Calculated properties

* rhombohedral Mg2HgZn2Se5 [R3m], +1% uniaxial strain along [11-20]: DFT-HSE06 (remark: without LO-TO splitting) top zone-centre optical mode 321 cm⁻¹
* cubic Sc3AlO [Pm-3m]: MACE-MPA-0 (machine-learned potential) cell volume per atom 17.0 Å^3/atom
* orthorhombic Ga4PAsSb2 [Pmm2]: SevenNet-0+D3(BJ) (machine-learned potential) enthalpy of formation -0.19 eV atom⁻¹
* CoNiAs [P4/nmm]: DFT-PBEsol highest phonon frequency at q = 0 for the cell used in the calculation 356.1 cm⁻¹
* HfZr4TiN6 [P4mm]: DFT-PBEsol enthalpy of formation -1.90 eV atom⁻¹
* orthorhombic K2PtS2 [Immm]: DFT-PBEsol (remark: without LO-TO splitting) top zone-centre optical mode 353 cm⁻¹
* orthorhombic ZnCd2S2Se [Imm2]: DFT-r2SCAN enthalpy of formation -0.83 eV atom⁻¹
* cubic Li2AuBr [Fm-3m]: DFT-r2SCAN cell volume per atom 20.0 Å^3/atom
* Ag2PtF6 [R-3]: PET-MAD-S 1.6 (machine-learned potential) VRH shear modulus G 8.49 GPa, aggregate Young's modulus Y (VRH) 23.29 GPa, C11 48.17 GPa, C12 26.23 GPa, C13 24.67 GPa, C33 31.59 GPa
* cubic Pt2AgSn [Fm-3m]: PET-MAD-S 1.6 (machine-learned potential) enthalpy of formation -0.25 eV atom⁻¹
* rhombohedral ordered In0.5Ga0.5N [R-3m]: PET-OMat-S (machine-learned potential) min. optical phonon freq. at Γ (imag. as negative) 117.9 cm⁻¹
* cubic Rb2NaZnF6 [Fm-3m]: SevenNet-0 (machine-learned potential) K_0 37 GPa
* monoclinic KC2N2Br [C2/m]: DFT-r2SCAN (remark: doubtful) effective mass of electrons 1.30 m₀
* orthorhombic ScMo5 [Cmmm]: PET-MAD-S 1.6 (machine-learned potential) enthalpy of formation -0.02 eV atom⁻¹
* Cd3Hg2Se5 [R3m], +0.5% biaxial strain in the (10-10) plane: Stillinger-Weber (force field) strain-induced change in total energy 0.417 meV/atom, direction-averaged in-plane stress σ_ip (positive for tension) 0.474 GPa
* monoclinic HPbSeCl [C2/m], -1.5% biaxial strain in the (001) plane: r²SCAN+rVV10 maximum first-shell Pb–neighbour separation r_max 2.898 angstrom, ε_⊥ (normal to the (001) plane) 3.999 %